Simulation summary

With RPA@r2SCAN, we obtain for monoclinic GaB3N4 (Cm, #8) an E_mix (ref. GaN and BN, both P63mc) of 337.8 meV/atom. Calculations on monoclinic Ga3BN4 (Cm, #8) with r2SCAN (remark: doubtful: the cell and its end members may not have kept one structure) yield an E_mix (ref. GaN and BN, both P63mc) of 252.7 meV/atom.